DFT results

KBBr4 [Pmn21] / HSE06 hybrid DFT / calculated lowest direct bandgap 5.99 eV / calculated band gap with SOC 5.88 eV
Ba6Lu2W3O18 [R-3m] / r2SCAN meta-GGA / calculated lowest direct bandgap 3.13 eV / calculated band gap with SOC 2.95 eV
Rb3GaP2 [Ibam] / r2SCAN+rVV10 / calculated lowest direct bandgap 0.87 eV
ZnBeSe2 [I-42d] / HSE06 hybrid DFT / calculated lowest direct bandgap 3.61 eV / calculated band gap with SOC 3.46 eV / calculated direct band gap with SOC 3.46 eV